clean a-InGaZnO$_4$ slab, surface In atom (bonded to 4 O; 1.1 Å below the surface's top heavy atom) by HSE06 ΔSCF on r2SCAN+rVV10 geometries (remark: its lab check passed, but had no case like this; one small patch, and a learned potential made the glass; its calibration, in a metal, may not carry over) => In 3d5/2 ionization potential (IP, relative to vacuum, aligned to one experimental line) 450.31 eV
α-cristobalite SiO2(101) with 4.9 single silanols per nm², In atom (in C6H19HfInN3O2; bonded to 2 O and N, and to 2 O of the surface) of the adsorbed product of the step In-O-H* + Hf(NMe2)4 → In-O-Hf(NMe2)3* + HNMe2 (earlier: InMe3 binds at O-H and loses Me as CH4, then H2O replaces the grafted group's Me with OH, releasing CH4 (twice)), coverage 0.61 per nm² by PBEsol ΔSCF on r2SCAN+rVV10 geometries (remark: its lab check passed, but had no case like this; its calibration, in a metal, may not carry over; the product may have lower forms) => E$_B$(In 3d5/2) (adsorbate-free surface E$_{vac}$ = 0, calibrated to one experimental line) 450.75 eV
fluorinated (111) surface of cubic bixbyite In$_2$O$_3$ with 3.4 bridging F atoms per nm², surface In atom (bonded to 4 O and 2 F; 1.2 Å below the surface's top heavy atom; one of 3 alike) by r2SCAN ΔSCF on r2SCAN+rVV10 geometries (remark: its lab check passed, but had no case like this; its calibration, in a metal, may not carry over) => In 3d5/2 ionization potential (IP, relative to vacuum, aligned to one experimental line) 450.34 eV